Calculated properties

* GeTiO4 (space group Cmmm, orthorhombic): RPA@r2SCAN ΔH_f -2.52 eV/atom
* InGaPSb (space group P2221, orthorhombic): PET-OMAD-S (machine-learned potential) ΔH_f -0.13 eV/atom
* Sc3Hf2ZrP6 (space group C2/m, monoclinic): GGA-PBEsol ΔH_f -1.49 eV/atom
* MgInNO (space group Pmc21, orthorhombic): r²SCAN ΔH_f -1.30 eV/atom
* BaPtSO6 (space group P312): MS1 ΔH_f -1.39 eV/atom
* BaSrZn4 (space group Immm, orthorhombic): GGA-PBEsol ΔH_f -0.17 eV/atom
* TlCdInI2Br4 (space group C2, monoclinic): optB88-vdW ΔH_f -1.02 eV/atom
* HfSnS4 (space group I-4): r2SCAN+rVV10 (remark: doubtful: it includes the strain energy of another functional's geometry) ΔH_f -0.96 eV/atom
* GeTe3 (space group P4/mmm, tetragonal): SevenNet-0 (machine-learned potential) ΔH_f -0.01 eV/atom
* ZnScIrPt (space group F-43m, cubic): LDA ΔH_f -0.78 eV/atom
* Be6Te5O (space group P31m, trigonal): GGA-PBEsol ΔH_f -0.58 eV/atom
* Cs3Bi3Te2SSe3 (space group Cm, monoclinic): optB88-vdW ΔH_f -0.80 eV/atom
* Sr2SeH2 (space group P-3m1): RPA@r2SCAN ΔH_f -1.30 eV/atom
* Sn2SSe3 (space group Pmn21, orthorhombic): rev-vdW-DF2 ΔH_f -0.34 eV/atom
* AgPt3Cu2Al2 (space group Fmmm, orthorhombic): r²SCAN ΔH_f -0.56 eV/atom
* Rb3NaAuICl2 (space group Pm): vdW-DF-cx ΔH_f -1.57 eV/atom